Simulation summary

Ni6AlP2 [P-62m] / r2SCAN / calculated density: 7.30 g/cm3 / cohesive energy: 4.70 eV/atom / electronic DOS g(E_F): 0.23 per eV per atom
HfN5TaZn3 [#4] / r2SCAN / calculated density: 8.07 g/cm3 / formation energy ΔE_cp relative to the most competing phases: 19 meV atom⁻¹ / cohesive energy: 5.13 eV/atom